When Brᵢ migration in zinc blende ZnS (q = -1) is calculated with HSE06 hybrid DFT (remark: this method missed its lab check), the 3D migration barrier is 0.37 eV.
We ran RPA+ on r2SCAN's orbitals on Laᵢ migration in wurtzite gallium mononitride (q = +3) (remark: In r2SCAN a form with the displaced host atom further from the guest, or the host further rearranged, lies up to 0.8 eV below the lowest compact form; this method missed its lab check) and found that its E_mig (within the (0 0 1) plane) is 0.88 eV.
We ran RPA+ on r2SCAN's orbitals on La migration by the interstitial mechanism in GaAs (zinc-blende, charge +3) and found that its 3D migration barrier is 1.28 eV.
We ran HSE06 hybrid DFT on Zrᵢ migration in 4H-carborundum (q = 0, unpaired electrons: 2) (remark: If the spin changes on the way, to 0 unpaired electrons, the barrier in r2SCAN could be as low as 1.45 eV; If the spin changes on the way, to 0 unpaired electrons, the barrier in HSE06 could be as low as 1.50 eV) and found that its E_mig within the (0 0 1) plane is 1.97 eV.